DFT results

When Co8Pt [I4/mmm] (+1% uniaxial strain parallel to [110]) is calculated with DFT (PBEsol), the calculated E_gap is 0.00 eV.

When HfV2SnS8 [P2/m] is calculated with HISS, the calculated E_gap is 0.00 eV.

We ran B1WC on CSe2 [Pnma] and found that its calculated E_gap is 3.38 eV.

We ran TPSSh on Rb2MgCaF6 [Fm-3m] and found that its calculated E_gap is 8.41 eV.

We ran hybrid DFT (HSE06) on Mn4FePtNi4 [P4/m] (remark: doubtful: it relaxed to a cell whose proportions differ from the given one's by over 8%) and found that its calculated E_gap is 0.00 eV.

When AlIn3Se4 [Cm] (P1 atomic arrangement with 0% mixed pairs) is calculated with DFT (r2SCAN) (remark: doubtful: a label or description may not fit the structure that was computed), the calculated E_gap is 1.15 eV.

When Cr4AgZnO8 [F-43m] is calculated with r2SCAN+rVV10, the calculated E_gap is 0.00 eV.

When SiH2Br2 [C2/c] (under 6 GPa pressure) is calculated with HSE06+D3, the calculated E_gap is 5.67 eV.